| Crystal | Symmetry | Case | Functional | Remark | Result | measured |
|---|---|---|---|---|---|---|
| tetragonal U-Ru-In compound URuIn₅ | #123 | - | r2SCAN | not the ground state | magnetic moment per atom 0.4 μB per atom | - |
| cubic zirconium nitride Zr₄N | #221 | - | WC | - | ΔE_f -0.8 eV per atom | - |
| tetragonal lithium zinc scandium oxide LiZn₂ScO₄ | #121 | - | HSE06 | - | calculated energy gap 4.3 eV | - |
| rock-salt GeSe | #225 | under 2 GPa pressure | vdW-DF | - | stiffness matrix element C11 146.6 GPa | - |
| orthorhombic Ni-Pt-Cu-Al compound NiPtCuAl₃ | #25 | under 5 GPa pressure | SG4 | - | density of electronic states g(E) within roughly 0.2 eV on either side of the Fermi level 0.420 states/eV per atom | - |
| K2TaNbO6 | Cm | - | r2SCAN | - | lowest zone-centre optic mode frequency (negative when imaginary) 82.93 1/cm; direction-averaged optical dielectric constant 4.893; direction-averaged n(0) 2.212 | KTa0.5Nb0.5O3 (alloy): refractive index 2.275 (film, at 488 nm) |
| cubic niobium sulfide NbS | #225 | - | r2SCAN | - | bulk modulus B 168 GPa | - |
| rhombohedral cobalt rhodium fluoride CoRhF₆ | #148 | - | LDA+U | - | density of electronic states g(E) within roughly 0.2 eV on either side of the Fermi level 0.772 states/eV per atom; degree of spin polarisation around E_F -70.16 %; max. atomic spin moment m_s 2.872 μB | - |
| orthorhombic lanthanum palladium silicide LaPdSi₂ | #63 | +1.5% equibiaxial strain in (001) | HISS+SOC | - | mean atomic volume 20 Å³/atom | - |
| hexagonal copper zinc arsenide CuZnAs | #186 | (112̄0)-plane biaxial strain: -4.5%, cell clamped out of plane | SevenNet-0 (machine-learned potential) | - | strain energy per atom 37.28 meV per atom; half-trace of the in-plane stress tensor (compression negative) -7.985 GPa | - |
| trigonal magnesium selenide MgSe₂ | #164 | - | LDA | - | mean Fermi speed 4.117 10⁵ m/s; relative total energy (Pa3̄ phase taken as zero) 406.1 meV per atom | - |
| rhombohedral titanium nickel oxide TiNiO₃ | #161 | - | HSE12s | not the ground state | calculated energy gap 4.3 eV | - |
| orthorhombic scandium tin selenide Sc₄SnSe₃ | #65 | -2.25% equibiaxial strain in (010) | r2SCAN | - | mean atomic volume 21 Å³/atom | - |
| RuCo2NiAl2 | P3m1 | - | PET-OMat-S (machine-learned potential) | - | lowest zone-centre optic mode frequency (negative when imaginary) 144.2 1/cm | - |
| trigonal sodium lithium vanadium fluoride NaLiVF₆ | #149 | - | PBEsol | - | mean atomic volume 11 Å³/atom | - |
| rhombohedral Ti-Ir compound Ti₄Ir₃ | #148 | - | PBEsol | - | lowest zone-centre optic mode frequency (negative when imaginary) 64.36 1/cm | - |